Crystal; Space group; System; expt.; Method; Remark; Result
wurtzite BN (11-20); -; 5.1 Å thin film; BN (cubic, F-43m): electron affinity -0.3 eV; revPBE; -; electron affinity 2.46 eV
LiInS2; -; thin (11-20)-oriented layer, ca. 8 Å thick, in the ordered crystal's own setting, outermost S sites occupied by Se; -; PBE+D4; -; electron affinity 4.07 eV
rhombohedral In2CTe; #160; -; -; DFT (LDA); doubtful: it includes the strain energy of another functional's geometry; formation energy 0.53 eV per atom
trigonal MgCd2SeTe2; #156; -; -; DFT-PBE; -; "lattice constant a 4.541 Å; lattice constant c 11.13 Å; density 4.874 g/cm³; mean distance to the nearest neighbour 2.761 Å; shortest distance between two atoms 2.695 Å"